ordered Sn0.5Si0.25Ge0.25Se1.5S0.5, atomically thin sheet / DFT-PBE / ΔE_mix vs. isostructural 2D Sn2SiGeSe8 and 2D Sn2SiGeS8 3.648 meV atom⁻¹